Computed values

When TaNb2AuC2S in R3m, no. 160 is calculated with r²SCAN, the ρ is 10.34 g/cm^3, the energy above the lowest-energy combination of other phases is 61 meV per atom, the atomization energy per atom is 6.76 eV/atom and the DOS at the Fermi level is 0.54 per eV per atom.
We ran the study of adsorption in HSE06 (starting from r2SCAN's structures) on the (100) face of Mg4Zn3O7 in Cmmm, no. 65 and found that its HSE06 adsorption energy of H2O is -0.50 eV.
We ran r²SCAN on LaV3O9 in P2_1/m, no. 11 and found that its compression modulus is 74 GPa.
We ran r2SCAN+rVV10 on Ir2AsP3 in P2_1, no. 4 and found that its modulus of rigidity (G) is 135 GPa and its tensile modulus is 332 GPa.
We ran r²SCAN on Y2NiSi3 in Fmmm, no. 69 and found that its heat of formation is -0.91 eV/atom.
When MgNiPt2 in P4/mmm, no. 123 is calculated with r²SCAN, the compression modulus is 182 GPa.
When CoSbSe in Pbca, no. 61 is calculated with r2SCAN+rVV10, the calculated lowest direct bandgap is 0.54 eV.
When the (001) surface of Pa2GeSe in I41/amd is calculated with r2SCAN+rVV10, the work function φ is 3.42 eV.